crystal, symmetry, system, functional, result
GeHf5N8, F-43m, -, MACE-MPA-0 (machine-learned potential), Hill shear modulus 94.96 GPa; Young's modulus (Voigt–Reuss–Hill average) 246.8 GPa; elastic stiffness c11 305.2 GPa; elastic stiffness c12 154.9 GPa; elastic stiffness c44 111.0 GPa; Poisson's ratio (Voigt–Reuss–Hill average) 0.299
Al1 As1 In1 Sb1, P3m1, -, MACE-MPA-0 (machine-learned potential), enthalpy of formation -0.23 eV atom⁻¹
Au1 Co1 La1 Zr1, Amm2, -, PW91, volume per atom 21.5 Å³/atom
AuSn2, Pbca, +1.5% biaxial strain in the (001) plane, PBE, longest Au–neighbour distance in the first coordination sphere 2.895 Å; ε⊥ (normal to the (001) plane) -1.610 %